Crystal	System	Functional	Remark	Result
aqueous-phase hydrolysis of the Sn-O linkage by water in the Sn(OH)F2-OSn(OH)3 cluster representing SnO2	hydrolyzed in pure water, 3 more waters included explicitly	ωB97M-V/SMD//B3LYP-D4	this method missed its lab check; includes the metal's uptake of water; the metal may hold too few waters; forms with a further bridge, which can be much lower, were left out	electronic energy ΔE of the prereaction complex referenced to the free reactants -207.5 kJ/mol; ZPE-uncorrected electronic energy of the Sn–O scission saddle point relative to the separated-reactant limit -154.8 kJ/mol; electronic energy of the post-reaction complex with respect to the separated reactants -176.7 kJ/mol
wet-etch step in which H3PO4 in water breaks the Sn-O bond of the SnO2 cluster model Sn(OH)3-OSn(OH)3	no further explicit waters, etchant at 1 mol/L, a path on which the metal first binds the new group	ωB97M-V/SMD//B3LYP-D4	this method missed its lab check; includes the metal's uptake of water; the metal may hold too few waters; forms with a further bridge, which can be much lower, were left out	electronic energy ΔE of the prereaction complex referenced to the free reactants -73.5 kJ/mol; electronic energy of the first saddle point (Sn–O bond making with H transfer) relative to the separated-reactant asymptote -62.8 kJ/mol; electronic energy of the first intermediate (bond intact, new non-water ligand on the metal) relative to the separated reactants -119.2 kJ/mol; second-TS electronic energy referenced to the separated reactants, Sn-O forms and H transfer -78.0 kJ/mol; electronic energy of the second intermediate (bond intact, new non-water ligand on the metal) relative to separated reactants -114.6 kJ/mol; E_elec(TS3, Sn–O cleavage) − ΣE_elec(isolated reactants) -95.4 kJ/mol
reaction in which H2O2 oxidizes the Si-Si bond of the silicon model cluster Si(SiH3)F2-SiH3 in water	stepwise oxidative pathway, 1 M etchant, 2 added explicit waters	ωB97M-V/SMD//B3LYP-D4	this method missed its lab check	electronic energy ΔE of the prereaction complex referenced to the free reactants -28.1 kJ/mol; electronic energy of the first saddle point (Si–O bond making with H transfer) relative to the separated-reactant asymptote -12.8 kJ/mol; electronic energy of INT (adduct) relative to infinitely separated reactants -12.8 kJ/mol; electronic energy of the second transition state relative to the separated reactants (Si-O forms, Si-Si breaks, O-O breaks and 2 H transfers) 18.8 kJ/mol; electronic energy of the post-reaction complex with respect to the separated reactants -584.6 kJ/mol
wet-etch step in which H3PO4 in water breaks the In-O bond of the In2O3 cluster model InF2(H2O)-OIn(OH)2(H2O)	3 additional explicit H₂O, etchant at 1 mol L⁻¹, path starting with binding of the new group at the metal center	ωB97M-V/SMD//B3LYP-D4	this method missed its lab check; includes the metal's uptake of water; the metal may hold too few waters; forms with a further bridge, which can be much lower, were left out	electronic energy ΔE of the prereaction complex referenced to the free reactants -199.3 kJ/mol; TS1 electronic energy relative to the free reactants (In-O bond forms) -176.1 kJ/mol; INT electronic energy vs. separated reactants (non-water ligand added to metal, target bond unbroken) -215.1 kJ/mol; E_elec(TS2, In–O breaking and H transfer) − E_elec(separated reactants) -179.3 kJ/mol; electronic energy of the post-reaction complex with respect to the separated reactants -192.3 kJ/mol
Ge–N bond scission in GeF3-NHGe(OH)3 (oxidized Ge nitride surface cluster) by aqueous HF in the presence of H3O⁺	associative reaction path, 1 M etchant as a preformed complex, 3 added explicit waters	ωB97M-V/SMD//B3LYP-D4	this method missed its lab check	electronic energy ΔE of the prereaction complex referenced to the free reactants -47.2 kJ/mol; TS1 electronic energy relative to the free reactants (Ge-O bond forms) -37.1 kJ/mol; ΔE_elec of the first intermediate (adduct) vs. separated reactants -76.2 kJ/mol; electronic energy of the second saddle point (3 H transferred) relative to the separated-reactant asymptote -58.6 kJ/mol; electronic energy of the second reaction intermediate (adduct) measured from the reactants at infinite separation -100.8 kJ/mol; electronic energy of the third transition state relative to the separated reactants (Ge-F forms and 2 H transfers) -87.9 kJ/mol
wet-etch step in which aqueous OH⁻ breaks the Si-Ge bond of the SiGe cluster model SiH2(GeH3)-GeH3	cluster-continuum, 1 added explicit waters, etchant at 1 M, addition–elimination via an adduct	ωB97M-V/SMD//B3LYP-D4	this method missed its lab check; with so few waters the separated reactants lie too high, so the etchant seems too reactive	electronic energy ΔE of the prereaction complex referenced to the free reactants -13.9 kJ/mol; TS1 electronic energy relative to the free reactants (Si-O bond forms) -9.3 kJ/mol; ΔE_elec of the first intermediate (adduct) vs. separated reactants -49.4 kJ/mol; electronic energy of the second transition state (Si–Ge bond breaking) with respect to the isolated reactants -35.7 kJ/mol; ΔEel(separated reactants → IM2, bond broken and new group on the central atom) -64.3 kJ/mol; electronic energy of TS3 (H transfer) relative to the separated reactants -33.0 kJ/mol
aqueous oxidation of the Si-B bond of SiH2(OH)-BH3⁻ (a cluster model of boron-doped silicon) by H2O2 with NH3	concerted oxidation pathway, 3 extra explicit waters, 1 mol L⁻¹ pre-associated etchant	ωB97M-V/SMD//B3LYP-D4	this method missed its lab check	electronic energy ΔE of the prereaction complex referenced to the free reactants -42.2 kJ/mol; electronic energy of the transition state relative to the separated reactants (Si-O forms, B-O forms, Si-B breaks and O-O breaks) 51.2 kJ/mol; electronic energy of the post-reaction complex with respect to the separated reactants -543.1 kJ/mol
the aqueous cleavage of the Si-O bond of Si(OH)2F-OSiH3 (a cluster model of SiO2) by F⁻	6 further explicit waters, etchant at 1 mol/L, associative path	ωB97M-V/SMD//B3LYP-D4	this method missed its lab check	electronic energy ΔE of the prereaction complex referenced to the free reactants -67.7 kJ/mol; TS1 electronic energy relative to the free reactants (Si-F bond forms) -48.4 kJ/mol; electronic energy of INT (adduct) relative to infinitely separated reactants -75.0 kJ/mol; electronic energy of the second transition state (Si–O bond breaking) with respect to the isolated reactants -14.4 kJ/mol; electronic energy of the post-reaction complex with respect to the separated reactants -47.7 kJ/mol
the aqueous cleavage of the Si-N bond of Si(OH)3-N(CH3)SiH3 (a cluster model of SiCN) by acid hydrolysis with H3O⁺	3 further explicit waters, etchant at 1 mol/L, associative path	ωB97M-V/SMD//B3LYP-D4	this method missed its lab check	electronic energy ΔE of the prereaction complex referenced to the free reactants -60.9 kJ/mol; TS1 electronic energy relative to the free reactants (Si-O bond forms) -54.2 kJ/mol; electronic energy of INT (adduct) relative to infinitely separated reactants -69.0 kJ/mol; E_elec(TS2, Si–N breaking and H transfer) − E_elec(separated reactants) -33.2 kJ/mol; electronic energy of the post-reaction complex with respect to the separated reactants -116.9 kJ/mol
rupture of the Si-N bond of Si(OH)3-NHSi(OH)3 (cluster model of silicon nitride) in aqueous solution by the anion HO2⁻ with its O-O bond kept	extra explicit waters: 3, etchant: 1 M, mechanism: associative	ωB97M-V/SMD//B3LYP-D4	this method missed its lab check	electronic energy ΔE of the prereaction complex referenced to the free reactants -94.8 kJ/mol; TS1 electronic energy relative to the free reactants (Si-O bond forms) -55.1 kJ/mol; ΔE_elec of the first intermediate (adduct) vs. separated reactants -76.9 kJ/mol; TS2 electronic energy (H transfer, vs. free reactants) -44.6 kJ/mol; electronic energy of the second reaction intermediate (adduct) measured from the reactants at infinite separation -94.3 kJ/mol; E_elec(TS3, Si–N cleavage) − ΣE_elec(isolated reactants) -76.0 kJ/mol
reaction Si(OSiH3)3-OSiH3 + HF + H3PO4 (aq, Si-O cleavage, SiO2 cluster model)	associative reaction path, 1 M etchant as a preformed complex, 3 added explicit waters	ωB97M-V/SMD//B3LYP-D4	this method missed its lab check	electronic energy ΔE of the prereaction complex referenced to the free reactants -28.5 kJ/mol; electronic energy of the first saddle point (Si–F bond making with H transfer) relative to the separated-reactant asymptote -13.8 kJ/mol; ΔE_elec of the first intermediate (adduct) vs. separated reactants -19.3 kJ/mol; TS2 electronic energy (H transfer, vs. free reactants) -19.2 kJ/mol; electronic energy of the second reaction intermediate (adduct) measured from the reactants at infinite separation -31.1 kJ/mol; E_elec(TS3, Si–O cleavage) − ΣE_elec(isolated reactants) -25.7 kJ/mol
aqueous Si-N scission of Si(NH2)(OH)2-N(SiH3)2 (SiN cluster model) by 2 HF	associative reaction path, 1 M etchant as a preformed complex, 3 added explicit waters	ωB97M-V/SMD//B3LYP-D4	this method missed its lab check	electronic energy ΔE of the prereaction complex referenced to the free reactants -80.3 kJ/mol; TS1 electronic energy relative to the free reactants (Si-F bond forms) -61.5 kJ/mol; ΔE_elec of the first intermediate (adduct) vs. separated reactants -108.9 kJ/mol; second-TS electronic energy referenced to the separated reactants, Si-F forms and H transfer -80.9 kJ/mol; electronic energy of the second reaction intermediate (adduct) measured from the reactants at infinite separation -106.4 kJ/mol; ΔE_elec of the third TS (2 H transfers) relative to the isolated reactants -96.2 kJ/mol
aqueous oxidation of the Ge-H bond of Ge(GeH3)3-H (a cluster model of germanium) by H2O2 with F⁻	concerted oxidation pathway, 3 extra explicit waters, 1 mol L⁻¹ pre-associated etchant	ωB97M-V/SMD//B3LYP-D4	this method missed its lab check	electronic energy ΔE of the prereaction complex referenced to the free reactants -28.9 kJ/mol; electronic energy of the post-reaction complex with respect to the separated reactants -387.9 kJ/mol
the aqueous cleavage of the Ti-O bond of Ti(OH)3-OTi(OH)3 (a cluster model of TiO2) by HF	2 further explicit waters, etchant at 1 mol/L, a path on which the metal first binds the new group	ωB97M-V/SMD//B3LYP-D4	this method missed its lab check; includes the metal's uptake of water; the metal may hold too few waters; forms with a further bridge, which can be much lower, were left out	electronic energy ΔE of the prereaction complex referenced to the free reactants -72.3 kJ/mol; TS1 electronic energy relative to the free reactants (Ti-F bond forms) -58.1 kJ/mol; INT electronic energy vs. separated reactants (non-water ligand added to metal, target bond unbroken) -105.2 kJ/mol; electronic energy of the second transition state (Ti–O bond breaking) with respect to the isolated reactants -69.3 kJ/mol; electronic energy of the post-reaction complex with respect to the separated reactants -76.6 kJ/mol
aqueous-phase reaction in which ClO⁻ oxidizes the Ge-Ge bond of the germanium model cluster GeH(OH)2-GeH3	stepwise oxidative pathway, 1 M etchant, 3 added explicit waters	ωB97M-V/SMD//B3LYP-D4	this method missed its lab check	electronic energy ΔE of the prereaction complex referenced to the free reactants -49.7 kJ/mol; electronic energy of INT (adduct) relative to infinitely separated reactants -42.9 kJ/mol; electronic energy of the second transition state relative to the separated reactants (Ge-O forms, Ge-Ge breaks and O-Cl breaks) 11.8 kJ/mol; electronic energy of the post-reaction complex with respect to the separated reactants -426.5 kJ/mol
the aqueous cleavage of the Si-N bond of Si(NH2)3-NH2 (a cluster model of silicon nitride) by H3PO4	2 further explicit waters, etchant at 1 mol/L, associative path	ωB97M-V/SMD//B3LYP-D4	this method missed its lab check	electronic energy ΔE of the prereaction complex referenced to the free reactants -85.8 kJ/mol; electronic energy of the first saddle point (Si–O bond making with H transfer) relative to the separated-reactant asymptote -66.5 kJ/mol; electronic energy of INT (adduct) relative to infinitely separated reactants -169.5 kJ/mol; electronic energy of the second transition state (Si–N bond breaking) with respect to the isolated reactants -105.1 kJ/mol; electronic energy of the post-reaction complex with respect to the separated reactants -216.7 kJ/mol
the aqueous cleavage of the Hf-N bond of HfF3-NHHf(OH)3 (a cluster model of the oxidised surface of a nitride of Hf) by HF with H3O⁺	3 further explicit waters, etchant at 1 mol/L, its parts already together, a path on which the metal first binds the new group	ωB97M-V/SMD//B3LYP-D4	this method missed its lab check; includes the metal's uptake of water; the metal may hold too few waters; forms with a further bridge, which can be much lower, were left out	electronic energy ΔE of the prereaction complex referenced to the free reactants -320.2 kJ/mol; TS1 electronic energy relative to the free reactants (Hf-F bond forms) -304.2 kJ/mol; INT electronic energy vs. separated reactants (non-water ligand added to metal, target bond unbroken) -363.3 kJ/mol; electronic energy of the second transition state (Hf–N bond breaking) with respect to the isolated reactants -303.1 kJ/mol; electronic energy of the post-reaction complex with respect to the separated reactants -432.0 kJ/mol
aqueous cleavage of the Si-B bond of SiF3-BH3⁻ (a cluster model of boron-doped silicon) by F⁻	extra explicit waters: 3, etchant: 1 M, mechanism: associative	ωB97M-V/SMD//B3LYP-D4	this method missed its lab check; continuum solvation is poor at so high a charge	electronic energy ΔE of the prereaction complex referenced to the free reactants -19.1 kJ/mol; electronic energy of the first saddle point (Si–O bond making with H transfer) relative to the separated-reactant asymptote 35.7 kJ/mol; ΔE_elec of the first intermediate (adduct) vs. separated reactants 17.2 kJ/mol; TS2 electronic energy (H transfer, vs. free reactants) 72.9 kJ/mol; electronic energy of the second reaction intermediate (adduct) measured from the reactants at infinite separation -51.2 kJ/mol; electronic energy of the third transition state relative to the separated reactants (Si-F forms and Si-B breaks) 2.1 kJ/mol
the aqueous oxidation of the Si-Si bond of Si(SiH3)(OH)2-SiH3 (a cluster model of silicon) by Cl2	3 further explicit waters, etchant at 1 mol/L, one-step oxidation	ωB97M-V/SMD//B3LYP-D4	this method missed its lab check	electronic energy ΔE of the prereaction complex referenced to the free reactants -45.5 kJ/mol; electronic energy of the transition state relative to the separated reactants (2 Si-Cl bonds form, Si-Si breaks and Cl-Cl breaks) 7.2 kJ/mol; electronic energy of the post-reaction complex with respect to the separated reactants -480.2 kJ/mol
the aqueous cleavage of the Si-N bond of SiF3-N(SiH3)2 (a cluster model of silicon nitride) by H3PO4	2 further explicit waters, etchant at 1 mol/L, associative path	ωB97M-V/SMD//B3LYP-D4	this method missed its lab check	electronic energy ΔE of the prereaction complex referenced to the free reactants -29.6 kJ/mol; TS1 electronic energy relative to the free reactants (Si-O bond forms) -17.9 kJ/mol; ΔE_elec of the first intermediate (adduct) vs. separated reactants -34.8 kJ/mol; TS2 electronic energy (H transfer, vs. free reactants) -32.9 kJ/mol; electronic energy of the second reaction intermediate (adduct) measured from the reactants at infinite separation -35.7 kJ/mol; ΔE_elec of the third TS (2 H transfers) relative to the isolated reactants -21.7 kJ/mol
HF + H3PO4 attack on the B-O bond of the borosilicate glass cluster BF2-OSi(OH)3, aqueous phase	associative reaction path, 1 M etchant as a preformed complex, 3 added explicit waters	ωB97M-V/SMD//B3LYP-D4	this method missed its lab check	electronic energy ΔE of the prereaction complex referenced to the free reactants -48.3 kJ/mol; electronic energy of the first transition structure (B–F formation accompanied by 2 H transfers) measured from the reactants at infinite separation -44.6 kJ/mol; ΔE_elec of the first intermediate (adduct) vs. separated reactants -122.3 kJ/mol; TS2 electronic energy (H transfer, vs. free reactants) -91.1 kJ/mol; electronic energy of the second reaction intermediate (adduct) measured from the reactants at infinite separation -96.6 kJ/mol; electronic energy of the post-reaction complex with respect to the separated reactants -105.6 kJ/mol
aqueous cleavage of the Si-C bond of SiF3-CH2Cl (a cluster model of a low-k film, as made or after a plasma) by acid hydrolysis with H3O⁺	extra explicit waters: 3, etchant: 1 M, mechanism: associative	ωB97M-V/SMD//B3LYP-D4	this method missed its lab check; probably too high, as the hydronium must stay beside the bond	electronic energy ΔE of the prereaction complex referenced to the free reactants -19.1 kJ/mol; electronic energy of the first saddle point (Si–O bond making with H transfer) relative to the separated-reactant asymptote 14.5 kJ/mol; electronic energy of INT (adduct) relative to infinitely separated reactants -9.6 kJ/mol; electronic energy of the second transition state relative to the separated reactants (Si-O forms, Si-C breaks and H transfer) 115.9 kJ/mol; electronic energy of the post-reaction complex with respect to the separated reactants -109.7 kJ/mol
aqueous Si(OH)3-CH2Si(OH)3 + H2O reaction (Si–C cleavage, cluster model of SiC or SiCO)	extra explicit H2O: 3, medium: pure water, mechanism: associative	ωB97M-V/SMD//B3LYP-D4	this method missed its lab check	electronic energy ΔE of the prereaction complex referenced to the free reactants -51.8 kJ/mol; electronic energy of the first transition structure (Si–O formation accompanied by 2 H transfers) measured from the reactants at infinite separation 36.3 kJ/mol; electronic energy of INT (adduct) relative to infinitely separated reactants 27.8 kJ/mol; electronic energy change from the separated reactants to the second transition state, in which the Si–C bond is cleaved and 3 H transfers take place 112.7 kJ/mol; electronic energy of the post-reaction complex with respect to the separated reactants -136.3 kJ/mol
the aqueous cleavage of the Si-O bond of SiF3-OAl(OH)2(H2O) (a cluster model of a silicate of Al) by water	3 further explicit waters, in pure water, associative path	ωB97M-V/SMD//B3LYP-D4	this method missed its lab check; includes the metal's uptake of water; the metal may hold too few waters; forms with a further bridge, which can be much lower, were left out	electronic energy ΔE of the prereaction complex referenced to the free reactants -71.4 kJ/mol; electronic energy of the first saddle point (Si–O bond making with H transfer) relative to the separated-reactant asymptote -41.8 kJ/mol; ΔE_elec of the first intermediate (adduct) vs. separated reactants -87.5 kJ/mol; TS2 electronic energy (H transfer, vs. free reactants) -40.7 kJ/mol; electronic energy of the second reaction intermediate (adduct) measured from the reactants at infinite separation -59.5 kJ/mol; E_elec(TS3, Si–O cleavage) − ΣE_elec(isolated reactants) -27.7 kJ/mol
water-induced Hf–N bond breaking at an oxidized hafnium nitride surface under aqueous conditions (cluster model: HfF3-NHHf(OH)3)	hydrolyzed in pure water, 3 more waters included explicitly	ωB97M-V/SMD//B3LYP-D4	this method missed its lab check; includes the metal's uptake of water; the metal may hold too few waters; forms with a further bridge, which can be much lower, were left out	electronic energy ΔE of the prereaction complex referenced to the free reactants -274.6 kJ/mol; ZPE-uncorrected electronic energy of the Hf–N scission saddle point relative to the separated-reactant limit -202.3 kJ/mol; electronic energy of the post-reaction complex with respect to the separated reactants -301.0 kJ/mol
aqueous cleavage of the Sn-O bond of Sn(CH3)2(OH)-OSn(OH)2CH3 (a cluster model of a tin-oxo resist) by acid hydrolysis with H3O⁺	hydrolysis in 1 M etchant with 3 extra explicit solvent waters	ωB97M-V/SMD//B3LYP-D4	this method missed its lab check; includes the metal's uptake of water; the metal may hold too few waters; forms with a further bridge, which can be much lower, were left out	electronic energy ΔE of the prereaction complex referenced to the free reactants -106.9 kJ/mol; electronic energy of the post-reaction complex with respect to the separated reactants -100.6 kJ/mol
the aqueous cleavage of the Si-Si bond of SiH(SiH3)F-SiH3 (a cluster model of silicon) by acid hydrolysis with H3O⁺	3 further explicit waters, etchant at 1 mol/L, associative path	ωB97M-V/SMD//B3LYP-D4	this method missed its lab check; probably too high, as the hydronium must stay beside the bond	electronic energy ΔE of the prereaction complex referenced to the free reactants -22.4 kJ/mol; electronic energy of INT (adduct) relative to infinitely separated reactants -2.1 kJ/mol; electronic energy of the second transition state relative to the separated reactants, Si-Si breaks and 2 H transfers 87.4 kJ/mol; electronic energy of the post-reaction complex with respect to the separated reactants -111.0 kJ/mol
aqueous HO2⁻ oxidation of Si-C in Si(OSiH3)2(OH)-CH3, a cluster model for low-k organosilicate glass	stepwise oxidative pathway, 1 M etchant, 3 added explicit waters	ωB97M-V/SMD//B3LYP-D4	this method missed its lab check	electronic energy ΔE of the prereaction complex referenced to the free reactants -70.8 kJ/mol; TS1 electronic energy relative to the free reactants (Si-O bond forms) -29.2 kJ/mol; electronic energy of INT (adduct) relative to infinitely separated reactants -56.4 kJ/mol; electronic energy of the post-reaction complex with respect to the separated reactants -410.4 kJ/mol
aqueous-phase hydrolysis of the Si-Ge linkage by water in the Si(OH)3-Ge(GeH3)3 cluster representing SiGe	extra explicit H2O: 3, medium: pure water, mechanism: associative	ωB97M-V/SMD//B3LYP-D4	this method missed its lab check	electronic energy ΔE of the prereaction complex referenced to the free reactants -54.7 kJ/mol; TS1 electronic energy relative to the free reactants (Si-O bond forms) -10.1 kJ/mol; ΔE_elec of the first intermediate (adduct) vs. separated reactants -15.1 kJ/mol; electronic energy of the second transition state (Si–Ge bond breaking) with respect to the isolated reactants 22.4 kJ/mol; ΔEel(separated reactants → IM2, bond broken and new group on the central atom) 0.3 kJ/mol; electronic energy of TS3 (H transfer) relative to the separated reactants 9.3 kJ/mol
reaction in which the F⁻ anion, accompanied by the NH4⁺ cation, splits the Si–O bond of Si(CH3)(OH)2–OSi(OH)3 (a cluster model of a low-dielectric-constant organosilicate) in water	associative reaction path, 1 M etchant as a preformed complex, 3 added explicit waters	ωB97M-V/SMD//B3LYP-D4	this method missed its lab check	electronic energy ΔE of the prereaction complex referenced to the free reactants -77.1 kJ/mol; TS1 electronic energy relative to the free reactants (Si-F bond forms) -33.2 kJ/mol; electronic energy of INT (adduct) relative to infinitely separated reactants -46.6 kJ/mol; electronic energy of the second transition state (Si–O bond breaking) with respect to the isolated reactants -21.9 kJ/mol; electronic energy of the post-reaction complex with respect to the separated reactants -46.6 kJ/mol
aqueous acid attack by H3O⁺ on cluster-modeled InAs (In(OH)2(H2O)-AsH2) with hydrolytic In-As bond rupture	hydrolysis in 1 M etchant with 6 extra explicit solvent waters	ωB97M-V/SMD//B3LYP-D4	this method missed its lab check; includes the metal's uptake of water; the metal may hold too few waters	electronic energy ΔE of the prereaction complex referenced to the free reactants -131.6 kJ/mol; electronic energy of the first transition state relative to the separated reactants (3 H transfers) -20.8 kJ/mol; electronic energy of the intermediate relative to the separated reactants (with the bond whole and no new group other than water on the metal) -84.9 kJ/mol; electronic energy of the post-reaction complex with respect to the separated reactants -78.4 kJ/mol
aqueous-phase reaction in which ClO⁻ oxidizes the Ge-Ge bond of the germanium model cluster Ge(GeH3)3-GeH3	microsolvated by 3 additional waters, 1 mol/L etchant, concerted oxidation	ωB97M-V/SMD//B3LYP-D4	this method missed its lab check	electronic energy ΔE of the prereaction complex referenced to the free reactants -31.1 kJ/mol; electronic energy of the transition state relative to the separated reactants (2 Ge-O bonds form, Ge-Ge breaks and O-Cl breaks) 46.1 kJ/mol; electronic energy of the post-reaction complex with respect to the separated reactants -362.6 kJ/mol